| Formula | Space group | System | Method | Remark | Result |
|---|---|---|---|---|---|
| CuAl | C2/m | (201) surface, outer planes as cut: Al/Al/AlCu/Cu3 at depths of 0.0/0.7/0.8/1.5 Å, axes: 12.1 × 4.1 × 6.9 Å | r²SCAN+rVV10//rev-vdW-DF2 | not checked against measurements | WF 4.54 eV |
| the gas-phase reaction Hf(NMe2)3(OtBu) → Hf(NMe2)2(OtBu) + NMe2 | - | - | a collision-limit estimate on PBE0-D3(BJ) | not checked against measurements | upper-bound log10 k(p→∞) at 200 °C, with k in s⁻¹ -21.1; upper-bound log10 k(p→∞) at 300 °C, with k in s⁻¹ -14.0; upper-bound log10 k(p→∞) at 400 °C, with k in s⁻¹ -9.0 |
| a bilayer of α-In2Se3 (fourfold side up) on α-In2Se3 (fourfold side down) sliding from AbBcA BaCcB to AbBcA CbAaC stacking | - | at -1% biaxial strain, sites lettered from the bottom, anions in capitals | optB86b-vdW | not checked against measurements; a layer's own planes slip at some shifts, so it may keep its form only by symmetry; sensitive to the choice of valence shells | shear domain wall energy γ_DW from the Frenkel-Kontorova model 0.663 eV/nm; tensile DW energy (FK model) 1.235 eV/nm; tensile domain wall width (Frenkel-Kontorova model) 6.07 nm |
| kingstonite (Rh3S4) | - | r2SCAN structure, axes c < a < b | r2SCAN | - | average carrier speed at the Fermi level 2.65 ×10⁵ m/s |
| surface-bound Co(CH3CH(CH2)NC(CH3)NCH(CH3)CH3) on the aluminum/cobalt-terminated (110) facet of CoAl | - | - | rev-vdW-DF2 | this method missed its lab check; the program warned about an electronic state | reaction energy to form it from solid cobalt and gaseous CH4, NH3 and H2 6.50 eV |
| bare monoclinic HfO2(-111) substrate | - | ordered monolayer of the thiol C6H5F9S (R-SH → RS* + H*, R = 1H,1H,2H,2H-perfluorohexyl, H* on a surface anion), 2.29 molecules per nm², 1 per cell | r²SCAN+rVV10 on rev-vdW-DF2 geometries | not checked against measurements | per-molecule reaction energy ΔE_r (from the uncoated surface and gaseous reactant, ΔE_r < 0 favorable) -2.35 eV |
| bare tetragonal W2N(001), of the β-Mo2N type | - | reaction SiMe3(NMe2) → C5H14NSi* + H* (by C-H scission, on the surface's metal atoms; SiMe3(NMe2) = (dimethylamino)trimethylsilane), 1.46 nm² cell | RPBE//r²SCAN+rVV10 | not checked against measurements; its electronic state is in doubt; the slab has a lower form | reaction energy from the separated reactants to the adsorbed products, with the surface annealed -0.28 eV |
| gas-phase dissociation BCl3(thf)⁺ → BCl2(thf)⁺ + Cl | - | thf: tetrahydrofuran | ωB97M-V//ωB97X-D3(BJ) | not checked against measurements | fragmentation energy at 0 K 0.22 eV |
| gas-phase reaction SnCl3(OSiH3) → SnCl3 + OSiH3 | - | - | ωB97M(2)//PBE0-D3(BJ) | not checked against measurements | BDE_298 382.6 kJ mol⁻¹ |
| O at an interstitial site in amorphous In-Ga oxide (In:Ga = 1:5 at. ratio) | - | at a site where it rests at charge 0 as a peroxide ion, with O bonded to Ga at 1.85 Å, Ga at 2.34 Å, and O bonded to Ga at 1.96 Å, In at 2.18 Å | HSE06 (relaxed in HSE06) | a learned potential made the glass; not checked against measurements, and a related check on crystals missed; one site in one model; includes a lasting rearrangement of the glass | (0/-1) charge transition level below the CBM 1.20 eV; (-1/-2) charge transition level below the CBM 1.86 eV; (0/-2) charge transition level above the VBM 1.79 eV; (0/-1) charge transition level above the VBM 2.13 eV; (-1/-2) charge transition level above the VBM 1.46 eV |
| thermal ALD of Ru on Ru(10-15) from Ru(tmm)(CO)3, then HCOOH | - | doses: 10 Pa for 2 s then 100 Pa for 10 s, with 5 s purges, tmm: trimethylenemethane | a mean-field microkinetic model on RPBE//rev-vdW-DF2 (worse than guessing on published processes) | this model missed its lab check; every site acts as a step edge in the model; the precursor already loosens a ligand as it lands; the model has no sink for the precursor's carbon, so any that stays limits growth; self-limited growth; the cycles swing, perhaps falsely, and their mean is taken | net Ru atom uptake per ALD cycle at 400 °C 0.40 atoms/nm² |
| isolated Y⁰–Hg⁰ atom pair | - | lowest electronic state found, head-on collision, by centre-of-mass energy | scalar-relativistic Hartree-Fock | not checked against measurements | turning-point distance for a collision energy of 1 eV 2.674 Å; turning-point distance for a collision energy of 3 eV 2.277 Å; turning-point distance for a collision energy of 10 eV 1.889 Å; turning-point distance for a collision energy of 30 eV 1.556 Å; turning-point distance for a collision energy of 100 eV 1.233 Å; turning-point distance for a collision energy of 300 eV 0.976 Å |
| a-InGaZnO4 (low density, 4.75 g/cc) | - | O atom (bonded to 4 Zn at 1.90 to 2.03 Å), defect-free, quenched sample 6 | LAK on r²SCAN geometries | such values missed their lab check; a learned potential made the glass | C_Q(¹⁷O) 1.72 MHz |
| gaseous SiHFCl2 | - | name: dichlorofluorosilane | ωB97M-V//ωB97X-D3(BJ) | - | Cl 3p component of the MO emptied upon vertical ionization 98 %; √⟨r²⟩ of the orbital emptied upon vertical ionization 2.0 Å |
| gaseous TiHF2⁻ | - | triplet, anion of: difluorohydridotitanium | r²SCAN-D4//ωB97X-D3(BJ) | the singlet is spin-contaminated, so the true gap may differ much | electronic energy of the singlet state with respect to the triplet state 0.08 eV |
| wurtzite GaN with 12.5% Zn and 12.5% Sn on the cation sublattice | - | stress-free, one quasi-random Ga36Zn6Sn6N48 cell | r²SCAN+rVV10 | - | effective coordination number of gallium 3.9; d_mean(Ga), bond length 1.949 Å; effective coordination number of tin 4.0; d_mean(Sn), bond length 2.051 Å; effective coordination number of zinc 4.0; d_mean(Zn), bond length 2.026 Å |
| NiAl | Pm-3m | in shear on (123) along [11-1], other stresses relaxed | RPBE | not checked against measurements | critical engineering shear strain at the stress peak 28 % |
| short-circuited capacitor of tetragonal P4mm KNbO3(001) with TiC(001) electrodes | - | 16 cation planes thick, ending in NbO2 below and KO above, rock-salt TiC strained to fit the film, abrupt single-domain model, polarized away from the top interface | TASK on r²SCAN+rVV10 geometries | the same calculation in HSE06 missed its lab check; the electrode is strained by up to 8.1%; sensitive to the k-mesh; carriers spilled into the film in r2SCAN+rVV10, so barriers and fields reflect a pinned band edge, not the interface | φ_Bn at the interface where P points from the electrode into the film 0.34 eV; n-type SBH (polarization into the interface) -0.53 eV; Φ_p (P pointing away from the interface) 2.09 eV; hole SBH at the interface on the head side of the polarization vector 2.96 eV |
| gas-phase Cl-loss channel [CClBr2]⁺ → [CBr2]⁺ + Cl | - | - | ωB97M-V//ωB97X-D3(BJ) | not checked against measurements | fragmentation energy at 0 K 3.93 eV |
| the gas-phase dissociative ionization e⁻ + SiCl(OSiH3) → SiCl⁺ + SiH3O + 2 e⁻ | - | - | ωB97M-V//ωB97X-D3(BJ) | not checked against measurements | thermochemical reaction threshold ΔE(0 K) 12.64 eV |
| Al2O3(0001) (α phase, clean surface) | - | surface Al atom (bonded to 3 O, and to O of the adsorbate; 0.4 Å above the adsorbate-free surface's top heavy atom) beside reacted acetylacetone (enol) (split into C5H7O2 (on Al) and H (on O)), coverage 0.73 per nm² | r²SCAN on r²SCAN+rVV10 geometries | other products may be lower | ground-state QTAIM charge of Al 2.48 e; Q_Bader of Al (final state, incl. core-hole charge) 2.95 e |
| exchange reaction SnCl4(g) + AlH(CH3)2(g) → SnHCl3(g) + Al(CH3)2Cl(g) | - | - | collision theory for hard spheres 5 Å across | not checked against measurements; no saddle was found, and the real rate may be far lower | decadic logarithm of an upper limit on the reaction rate constant in cm³ per molecule per second at 100 °C in the high-pressure limit -9.5; decadic logarithm of an upper limit on the reaction rate constant in cm³ per molecule per second at 200 °C in the high-pressure limit -9.4; decadic logarithm of an upper limit on the reaction rate constant in cm³ per molecule per second at 300 °C in the high-pressure limit -9.4; decadic logarithm of an upper limit on the reaction rate constant in cm³ per molecule per second at 400 °C in the high-pressure limit -9.4 |
| GaN, layered hexagonal, buckling suppressed by constraint, Nd dopant on 16.7% of cation sites | - | stress-free, one quasi-random Ga40Nd8N48 cell | r²SCAN+rVV10 | not checked against measurements | a 3.430 Å; unit-cell dimension along the c axis 4.927 Å |
| bare W(110) | - | tricarbonyl(trimethylenemethane)ruthenium adsorbed, 1.13 nm² cell, gas at 10 Pa | transition-state theory on rev-vdW-DF2//r²SCAN+rVV10 | this method missed its lab check on desorption; the adsorbed molecule has a nearly broken bond | log10(equilibrium coverage) of the molecularly adsorbed species at 250 °C, as a fraction of sites and with reactions neglected 0.0 |
| cristobalite-like GeSe2 | I-42d | N on Se's site | DD-RSH-CAM | a charge may not be stable; a lower state may be missing; this method missed its lab check | (+2/+1) charge transition level above the VBM 0.02 eV; (+2/+1) charge transition level below the CBM 2.87 eV |
| adsorbate-free Ir(111) | - | surface Ir atom (bonded to 9 Ir, and to C of the adsorbate; 0.1 Å above the adsorbate-free surface's top heavy atom) beside intact adsorbed CH3, coverage 0.98 per nm² | r²SCAN ΔSCF on r²SCAN+rVV10 geometries | - | Ir 4f7/2 BE (vs. E_F, one-point calibration to experiment) 60.49 eV; ΔE_B(Ir 4f7/2) relative to the substrate line -0.32 eV; Ir 4f7/2 core-level shift excluding final-state screening, relative to the same line of the substrate -0.41 eV; core-hole screening contribution to the Ir 4f7/2 BE shift relative to the substrate signal 0.09 eV |
| MoF6 adsorbed on bare Cu(111) | - | coverage 1.14 per nm², intact | r²SCAN+rVV10 | - | E_def(surface) 0.06 eV; molecular deformation energy on adsorption 0.95 eV; interaction energy of adsorbate and substrate frozen in their adsorbed geometries -2.56 eV; nonlocal vdW term of the adsorption energy -0.35 eV |
| a-InZnO (In:Zn = 1:3) | - | O atom (bonded to 2 In and 2 Zn; 2.83 Å from the defect) at an O vacancy (charge 0; the missing O was bonded to 1 In and 3 Zn; nearest metals Zn at 1.7 Å, In at 1.9 Å, Zn at 2.1 Å, Zn at 2.4 Å and Zn at 3.2 Å) | r2SCAN | not checked against measurements; a learned potential made the glass; it may ionize in a larger cell; with the core hole its sign may differ | O 1s BE shift (initial state only) vs. mean O BE of the defect-free film 0.09 eV; initial-state O 1s core-level binding energy shift relative to the same atom in the defect-free structure 0.01 eV |
| interstitial H in amorphous In-Ga-Zn oxide (In:Ga:Zn = 3:2:1) | - | Fermi level at the conduction band minimum, against ½H2 | r2SCAN | a learned potential made the glass; not checked against measurements | standard deviation among samples of the formation energy at the energetically most favorable site, charge +1 0.14 eV; σ(E_f) across samples (lowest-energy site, q = -1, only the hydride for q = -1) 0.23 eV |
| diamond cubic Si | Fd-3m | interstitial Y, net spin 1 μB at charge +2 and 2 μB at charge +1 | HISS | the spin is unsure; this method missed its lab check | (+2/+1) charge transition level above the VBM 0.85 eV; (+2/+1) charge transition level below the CBM 0.57 eV |
| gas-phase electron-impact dissociative ionization e + SiCl2(NH2)2 → SiCl(NH2)2⁺ + Cl + 2e | - | - | ωB97M-V//ωB97X-D3(BJ) | not checked against measurements | thermochemical reaction threshold ΔE(0 K) 11.09 eV |
| a-InZnO (In:Zn = 1:5) | - | O atom (neighbours Zn at 1.93 Å (which has 4 O), Zn at 1.97 Å (4 O), In at 2.08 Å (5 O)), defect-free, quenched sample 1 | r²SCAN ΔSCF | not checked against measurements; a learned potential made the glass | ΔBE(O 1s) relative to the O mean in the defect-free film -0.32 eV |